DFT results

Task: estimate the r2SCAN result for tetragonal OsCu₂Be₃ [No. 123].
Answer: formation enthalpy -0.1 eV atom⁻¹

Q: What does r2SCAN give for orthorhombic ZnGa₂O₄ [No. 74]?
A: The formation enthalpy is -2.0 eV atom⁻¹.

Task: estimate the r2SCAN result for orthorhombic Ag₂PdO₂ [No. 71].
Answer: formation enthalpy -0.3 eV atom⁻¹

Task: estimate the r2SCAN+rVV10 result for trigonal Y₃ScS₂Cl₄ [No. 156].
Answer: formation enthalpy -2.4 eV atom⁻¹